PBEsol gives the Ruddlesden-Popper form of Ca4Hf3O10 (stress-free, space group P21/c, the ideal Ruddlesden-Popper cell's axes a ≤ b) (remark: the Ruddlesden-Popper cell can't hold tilts that may lower it) a lattice constant a of 3.996 Å, a lattice constant b of 3.996 Å, a lattice constant c of 27.758 Å and a volume per formula unit of 221.50 Å³. r2SCAN predicts that wurtzite-type Al0.67Sc0.33N with lanthanum substituted on 16.7% of the cation sites ((0001) film at -2% biaxial strain, one quasi-random Al24Sc16La8N48 cell) (remark: not checked against measurements) has a lattice constant a of 3.354 Å and a lattice constant c of 5.290 Å. PBEsol predicts that (Zn, Ta) co-doped layered hexagonal GaN with 4.17% Zn and 2.08% Ta on the cation sites, layers held flat (stress-free, one quasi-random Ga45Zn2TaN48 cell) (remark: not checked against measurements) has a lattice constant a of 3.313 Å and a lattice constant c of 4.736 Å. r2SCAN gives wurtzite-type Al0.75Sc0.25N with boron substituted on 4.17% of the cation sites (stress-free, one quasi-random Al34Sc12B2N48 cell) (remark: not checked against measurements) a lattice constant a of 3.203 Å and a lattice constant c of 4.973 Å.